Simulation summary

When an O atom (bonded to 2 In and 1 Ga at 1.83 to 2.26 Å) in amorphous In-Ga-Zn-O (In:Ga:Zn = 3:1:1) (quenched structure 6, no defects) is calculated with HSE06 on r2SCAN geometries (remark: such values missed their lab check; a learned potential made the glass; the sign means little, as η is near 1), the quadrupole coupling C_Q of ¹⁷O is 4.80 MHz.

When an O atom (bonded to 2 In and 2 Zn at 1.96 to 2.24 Å) in amorphous In-Zn oxide (In:Zn = 1:2) (defect-free, quenched sample 5) is calculated with HSE06 on r2SCAN geometries (remark: such values missed their lab check; a learned potential made the glass), the quadrupole coupling C_Q of ¹⁷O is -1.83 MHz.

When an O atom (bonded to 3 In and 1 Ga; 2.94 Å from the defect) at interstitial H (charge +1; as a hydroxyl; nearest metals In at 2.6 Å, In at 2.6 Å, In at 2.8 Å, Ga at 2.8 Å and Ga at 3.0 Å) in amorphous In-Ga-O with In:Ga = 2:1 is calculated with LAK on r2SCAN geometries (remark: such values missed their lab check; a learned potential made the glass), the quadrupole coupling C_Q of ¹⁷O is -2.55 MHz.

When an O atom (bonded to 1 In and 2 Ga; 3.02 Å from the defect) at an O vacancy (charge +2; the missing O was bonded to 1 In, 1 Ga and 1 Zn; nearest metals In at 2.3 Å, Zn at 2.7 Å, Zn at 2.7 Å, Ga at 3.2 Å and Ga at 3.4 Å) in amorphous In-Ga-Zn-O (In:Ga:Zn = 4:2:3) is calculated with DFT (r2SCAN) (remark: such values missed their lab check; a learned potential made the glass; includes a lasting rearrangement of the glass), the quadrupole coupling C_Q of ¹⁷O is 4.75 MHz and the field-gradient asymmetry η is 0.15.

We ran HSE06 on r2SCAN geometries on an O atom (bonded to 3 In and 1 Ga; 1.53 Å from the defect) at an O vacancy (charge +2; the missing O was bonded to 2 In, 1 Ga and 1 Zn; nearest metals Ga at 2.0 Å, In at 2.1 Å, Zn at 2.2 Å, In at 2.2 Å and In at 3.4 Å) in amorphous In-Ga-Zn-O (In:Ga:Zn = 3:2:1) (remark: such values missed their lab check; a learned potential made the glass) and found that its quadrupole coupling C_Q of ¹⁷O is -4.99 MHz.

When an O atom (bonded to 4 Zn; 3.20 Å from the defect) at an O vacancy holding one H (charge +1; as H on metal; the missing O was bonded to 4 Zn; nearest metals Zn at 1.8 Å, Zn at 1.9 Å, Zn at 2.6 Å, Zn at 2.7 Å and Zn at 3.1 Å) in amorphous Ga-Zn-O with Ga:Zn = 1:5 is calculated with HSE06 on r2SCAN geometries (remark: such values missed their lab check; a learned potential made the glass), the quadrupole coupling C_Q of ¹⁷O is 2.60 MHz.

We ran LAK on r2SCAN geometries on an O atom (bonded to 3 Ga; 3.43 Å from the defect) at an O vacancy (charge +2; the missing O was bonded to 3 Ga; nearest metals Ga at 2.5 Å, Ga at 3.3 Å, Zn at 3.3 Å, Zn at 3.4 Å and Ga at 3.5 Å) in amorphous Ga-Zn-O with Ga:Zn = 2:1 (remark: such values missed their lab check; a learned potential made the glass; includes a lasting rearrangement of the glass) and found that its quadrupole coupling C_Q of ¹⁷O is 6.49 MHz.

When an O atom (bonded to 1 In and 3 Zn; 2.76 Å from the defect) at two interstitial H from a split H2 (charge 0; as one H on metal and a hydroxyl; the metals nearest to either H are Zn at 1.7 Å, Zn at 1.8 Å, Zn at 2.2 Å, In at 2.6 Å and In at 2.8 Å) in amorphous In-Ga-Zn-O (In:Ga:Zn = 2:1:3) is calculated with DFT (r2SCAN) (remark: such values missed their lab check; a learned potential made the glass), the quadrupole coupling C_Q of ¹⁷O is -2.05 MHz and the field-gradient asymmetry η is 0.38.

When an O atom (bonded to 2 In and 1 Ga; 2.87 Å from the defect) at an O vacancy holding two H (charge +2; as one H on metal and a hydroxyl; the missing O was bonded to 3 Ga; nearest metals Ga at 1.9 Å, Ga at 2.0 Å, Ga at 2.4 Å, In at 3.3 Å and Ga at 3.3 Å) in amorphous In-Ga oxide (In:Ga = 1:1) is calculated with LAK on r2SCAN geometries (remark: such values missed their lab check; a learned potential made the glass), the quadrupole coupling C_Q of ¹⁷O is 5.81 MHz.

When an O atom (neighbours Ga at 1.80 Å (which has 4 O), Ga at 1.89 Å (5 O), In at 2.13 Å (6 O); 3.46 Å from the defect) at an O vacancy holding one H (charge +1; as H on metal; the missing O was bonded to 1 In, 2 Ga and 1 Zn; nearest metals Ga at 1.8 Å, Zn at 1.8 Å, In at 2.2 Å, Ga at 2.9 Å and In at 3.7 Å) in amorphous In-Ga-Zn-O (In:Ga:Zn = 2:1:1) is calculated with LAK on r2SCAN geometries (remark: such values missed their lab check; a learned potential made the glass), the quadrupole coupling C_Q of ¹⁷O is 4.10 MHz and the field-gradient asymmetry η is 0.61.

We ran HSE06 on r2SCAN geometries on an O atom (bonded to 1 Ga and 2 Zn; 2.64 Å from the defect) at an O vacancy with one H 4.3 Å away (charge -1; as H on metal; the missing O was bonded to 2 In and 2 Zn; the metals nearest to the vacant site are In at 1.7 Å, Zn at 1.9 Å, Zn at 2.0 Å, Zn at 2.6 Å and Zn at 3.3 Å) in amorphous In-Ga-Zn oxide (In:Ga:Zn = 1:1:2) (remark: such values missed their lab check; a learned potential made the glass; it may ionize in a larger cell; metals trap two of the electrons, and in HSE06 such forms are almost never as stable as charge +1; includes a lasting rearrangement of the glass) and found that its quadrupole coupling C_Q of ¹⁷O is -4.58 MHz.

When an O atom (bonded to 3 Ga; 2.96 Å from the defect) at an O vacancy holding one H (charge +1; as H on metal; the missing O was bonded to 2 Ga and 1 Zn; nearest metals Ga at 1.6 Å, Zn at 2.3 Å, Ga at 2.8 Å, Ga at 2.8 Å and Ga at 3.2 Å) in amorphous Ga-Zn-O with Ga:Zn = 5:1 is calculated with DFT (r2SCAN) (remark: such values missed their lab check; a learned potential made the glass), the quadrupole coupling C_Q of ¹⁷O is 5.42 MHz and the field-gradient asymmetry η is 0.32.